DFT results

- Si(001)-2×1 surface without adsorbates, band of the antisymmetric P-H stretch of PH2 bonded to Ge (one mode per cell) at the reacting site after the step PH3(g) → PH2* + H* (at the two atoms of one dimer (bare Ge and bare Ge)), 2.4 nm² per periodic cell: DFT-PBEsol (remark: the product may have lower forms) harmonic wavenumber 2278 cm-1
- (101) surface of α-cristobalite SiO2 with 4.9 Q³ silanols/nm², band of the O-H stretch of OH bonded to Si (the higher in wavenumber of 2 such; 2 modes per cell) at the reacting site after the step Hf-O-H* + HfCl4 → Hf-O-HfCl3* + HCl (earlier: HfCl4 binds at O-H and loses Cl as HCl, then H2O replaces the grafted group's Cl with OH, releasing HCl (three times)), 1.6 nm² per periodic cell: DFT-PBEsol (remark: such values missed their lab check in r2SCAN+rVV10; the product may have lower forms) harmonic wavenumber (intensity-weighted mean) 3636 cm-1